Computed values

| Formula | Symmetry | Case | Functional | Remark | Net spin moment of the cell [μB] | Largest spin moment on one atom [μB] |
|---|---|---|---|---|---|---|
| YSc2InN4 | I4/mmm | Pb_Sc center, 1 in 8 | GGA-PBEsol | doubtful: the moment doesn't fit the electron count, so bands are partly filled on this k-mesh | 0.694 | 0.104 |
| ordered Sn0.5Ge0.5O2 | P-421m | vanadium dopant on a Sn site, 12.5% V | GGA-PBEsol | - | 1 | 0.945 |
| Hf4ZrTi3S16 | P-3m1 | neutral v_Hf center (site 2 of 2), 24-atom cell | PBE+D3(BJ) | doubtful: the moment doesn't fit the electron count, so bands are partly filled on this k-mesh | 2.132 | 0.247 |
| LaYO3 | P3m1 | Ti_Y center, under -1.2% of biaxial strain in the (0001) plane, 16.7% Ti | GGA-PBE | - | 1.002 | 0.342 |
| MgV2O6 | C2/m | neutral Mg_V center, 27-atom cell | GGA-PBEsol | - | 0.999 | 0.399 |
| cubic WO3 | - | neutral v_W center, 32-atom cell | r²SCAN | - | 6 | 0.777 |
| ZrSn3Se8 | P-3m1 | I_Se center (next to 3 Sn), 6.25% I | revTPSS | doubtful | 0.000 | 0.000 |
| paraelectric SbSI | - | neutral Sb_S center, 24-atom cell | vdW-DF-cx | - | 0.998 | 0.256 |